Simulation summary

Task: estimate the DFT-r2SCAN result for Mg4VO5 [I4/m, No. 87].
Answer: κ-weighted median phonon MFP (r2SCAN, BTE, 300 K) 67.8 nm and four-phonon contribution to the total scattering rate of heat-carrying phonons at room temperature (BTE, r2SCAN) 6.0 %

Q: What does DFT-r2SCAN give for Sr2Ni5Zn5 [Cmmm, No. 65]?
A: The D_calc is 6.94 g/cm³, the energy relative to competing phases is 43 meV atom⁻¹, the cohesive energy Ec is 3.03 eV/atom and the density of states at the Fermi energy is 0.45 per eV per atom.

Task: estimate the PBEsol+DMFT at 300 K result for Sr2MnRuO6 [I4/m, No. 87] (double counting: following, bands: pbesol, kelvin: 300) (remark: sensitive to the assumed scattering).
Answer: DMFT power factor in the paramagnetic state at room temperature 2.8 μW/(cm K²)

Task: estimate the DFT-r2SCAN result for Pr2Cu5Al5 [Pmmm, No. 47].
Answer: spectral width of the hyperbolic region 0.00 eV, metric chroma (C*) 2, L* value 75, color coordinate a* 2, yellowness (b*) -1 and minimum plasma energy over polarizations 3.46 eV

Task: estimate the r2SCAN, harmonic result for Ti2CN [R-3m, No. 166].
Answer: minimum optical phonon frequency at q = 0 (r2SCAN, imaginary given as negative) 222 cm⁻¹, ω_max(Γ) (r2SCAN, no LO-TO splitting) 715 cm⁻¹, ω_min at cell-doubling q-points (r2SCAN, negative if imaginary) 156 cm⁻¹, r²SCAN minimum phonon frequency (negative if imaginary, otherwise set to 0) 0 cm⁻¹, maximum phonon frequency (r2SCAN) 717 cm⁻¹ and average phonon frequency ⟨ω⟩ calculated with r2SCAN 423 cm⁻¹

Task: estimate the DFT-r2SCAN result for the (10-11) surface of Cu2HfGa [P63/mmc] (remark: perhaps lowered by a distortion).
Answer: surface energy per unit area 2.0 J/m^2

Q: What does DFT-r2SCAN give for the (201) facet of HfRhSi [Pnma, No. 62]?
A: The surface energy per unit area is 2.4 J/m^2.

Task: estimate the PBE0 result for Cs2ZrO3 [Cmcm].
Answer: ε_inf 3.19, wavenumber of the lowest optical phonon at the Γ point 37 cm⁻¹ and top of the phonon spectrum at Γ with the LO–TO correction applied 737 cm⁻¹

Q: What does r2SCAN+rVV10 give for the (100) facet of MgHg4Te5 [I-4m2, No. 119]?
A: The surface energy per unit area is 0.3 J/m^2.

Q: What does r2SCAN+DMFT at 600 K with a fixed double counting, paramagnetic, with an assumed rate for phonons give for GdYCo4B4 [P4/mmm, No. 123] (remark: with mostly assumed scattering)?
A: The dc resistivity ρ at T = 600 K (DMFT) is 41.9 micro-ohm cm and the thermopower S (DMFT, PM phase, 600 K) is -10 uV/K.

Task: estimate the DFT-r2SCAN result for AgZnGaS3 [I-42d, No. 122].
Answer: V/N 21 Å³/atom

Q: What does r2SCAN's bands with HSE06's correction to the gap (with spin-orbit coupling) give for Bi3Mo2SbO12 [P1, No. 1] (temperature: 900, doping: 19)?
A: The calculated band gap with SOC (negative for band overlap) is 2.82 eV.

Task: estimate the DFT-HSE06 result for ScSbO4 [Cmmm, No. 65].
Answer: calculated smallest valence-to-conduction band separation at the same k-point 3.50 eV

Task: estimate the PBEsol, with independent particles result for LaPtAg [Cmcm, No. 63] (gap: HSE06, wavelength: 248, period: 100, width: 30, height: 150).
Answer: refractive index n of the film at 248 nm 1.78 and imaginary refractive index k of the film at 248 nm 2.29

Task: estimate the G₀W₀@r2SCAN result for YAg4Zn2 [I4/mmm, No. 139] (start: r²SCAN).
Answer: τe at 2 eV (G₀W₀) 5.9 fs, G0W0 electron inelastic scattering length at 2 eV 2.4 nm, G0W0 hole lifetime at 2 eV 6.3 fs, hot-hole inelastic mean free path λh at 2 eV from one-shot GW 5.9 nm and G0W0 electron inelastic scattering length at 5 eV 1.2 nm

Task: estimate the DFT-r2SCAN result for MgAl2O4 spinel [Fd-3m, No. 227].
Answer: lattice thermal conductivity along the a axis at 600 K from the Boltzmann transport equation with r2SCAN 15.44 W/(m·K), BTE-calculated b-direction phonon thermal conductivity κph at 600 K in r2SCAN 15.44 W/(m·K), lattice contribution to the c-axis thermal conductivity at 600 K from Boltzmann transport theory at the r2SCAN level 15.44 W/(m·K), κ-weighted median phonon MFP (r2SCAN, BTE, 600 K) 26.7 nm, direction-averaged phonon thermal conductivity of the isotopically pure crystal at 600 K from the Boltzmann transport equation with r2SCAN 15.52 W/(m·K) and four-phonon contribution to the total scattering rate of heat-carrying phonons at 600 K (BTE, r2SCAN) 6.2 %

Task: estimate the DD-RSH-CAM with spin-orbit coupling result for GaGeTe [R-3m].
Answer: calculated band gap 0.9 eV

Task: estimate the r2SCAN+rVV10 result for the (211) facet of Ga4GeSb2Te [I-42m, No. 121].
Answer: surface energy per unit area 0.8 J/m^2

Task: estimate the DFT-r2SCAN result for MgAg3Sn [Cmcm, No. 63].
Answer: root mean square Fermi velocity 10.03 10⁵ m/s, Drude plasma frequency for E ∥ a 5.67 eV, ħω_p,b 6.28 eV and c-axis plasma frequency 6.30 eV

Task: estimate the r2SCAN+rVV10 result for NdPdCl [P-3m1, No. 164] (temperature: 300).
Answer: κ_lat along the highest-conductivity axis (T = 300 K, r2SCAN+rVV10) 2.1 W/(m·K), direction-averaged phonon thermal conductivity of the isotopically pure crystal at room temperature from the Boltzmann transport equation with r2SCAN 1.56 W/(m·K), four-phonon contribution to the total scattering rate of heat-carrying phonons at room temperature (BTE, r2SCAN) 9.0 %, κ-weighted median phonon MFP (r2SCAN, BTE, 300 K) 8.9 nm, lattice thermal conductivity along the a axis at room temperature from the Boltzmann transport equation with r2SCAN 2.05 W/(m·K) and BTE-calculated b-direction phonon thermal conductivity κph at room temperature in r2SCAN 2.05 W/(m·K)

Task: estimate the r2SCAN, for the best-conducting or the mean polarisation result for Y3Zr2N4 [C2/m, No. 12] (remark: above a zero of ε1 at 1.63 eV that is too damped to count).
Answer: energy of the first plasmon for the polarisation of highest conductivity or averaged over polarisations 13.41 eV

Q: What does DFT-r2SCAN give for TlSc4Se3 [P6_3/mmc, No. 194]?
A: The V/N is 22 Å³/atom.

Task: estimate the DFT-r2SCAN result for Sc3PdCu8 [P3m1, No. 156].
Answer: phonon-limited resistivity at room temperature along the most conductive direction (r2SCAN, with any spin-orbit correction) 35.25 micro-ohm cm

Q: What does DFT-r2SCAN give for the (31-1) facet of Hf2Ti2C3 [C2/m, No. 12]?
A: The vacuum work function is 3.6 eV.

Q: What does DFT-r2SCAN give for Pt3Cu [Cmmm, No. 65]?
A: The shear modulus G is 87 GPa and the E is 234 GPa.

Q: What does r2SCAN+rVV10 give for the (001) facet of Zr3SnO8 [I-42m, No. 121]?
A: The surface energy per unit area is 1.6 J/m^2.

Q: What does DFT-r2SCAN give for BaPt2SnBi [P21/m]?
A: The imaginary part of the interband dielectric function averaged over 800–2500 nm is 35.3, the average C_abs/V of a small sphere in water (λ = 700–1350 nm) is 5.6 μm² per μm³ and the average C_abs/V of a small sphere in water (λ = 400–700 nm) is 22.7 μm² per μm³.

Q: What does AMSET without the carriers' screening of phonons (r2SCAN's bands fitted to HSE06's, with spin-orbit coupling) give for wurtz-stannite Li2CdSnS4?
A: The Fröhlich scattering fraction for electrons in the impurity-free crystal at 900 K is 95 %, the AMSET n-type PF_best/PF_worst at 900 K and the optimal doping for the best axis is 1.8, the AMSET-calculated best-axis power factor (PF) at 900 K, maximized over electron concentration is 4.0 μW/(cm K²), the electrical conductivity at an electron concentration of 10¹⁹ cm⁻³ and 900 K (AMSET) is 26 S/cm and the AMSET carrier mobility at an n-type doping level of 10¹⁹ cm⁻³ and T = 900 K is 16 cm²/(V s).

Q: What does DFT-r2SCAN give for CaNb4O10 [P1]?
A: The E_f is -2.9 eV/atom.

Q: What does r2SCAN+rVV10 give for ilmenite-type MgSnO3 [R-3]?
A: The E_f is -2.4 eV/atom.

Task: estimate the DFT-r2SCAN result for the (010) facet of La2Cu4Zn5 [Fmmm, No. 69].
Answer: surface energy per unit area 1.1 J/m^2

Q: What does an optimally tuned hybrid give for Al2(CN2)3 [R-3c, No. 167]?
A: The calculated band gap is 5.3 eV.